[rev-vdW-DF2] reaction Ru(chd)(CO)2* → Ru(chd)(CO)* + CO* on Ru(10-11), chd: 1,3-cyclohexadiene (remark: this method puts whole depositions too far uphill): reaction energy for separately adsorbed reactants and products = -0.59 eV
[RPBE//rev-vdW-DF2] reaction MoH2(cyclo[C(CHCH3)CHCHCHCH])(EtCp)* → MoH2(EtCp)* + cyclo[C(CHCH3)CHCHCHCH]* on Mo(110) (remark: this method puts whole depositions too far uphill): reaction energy for separately adsorbed reactants and products = -0.69 eV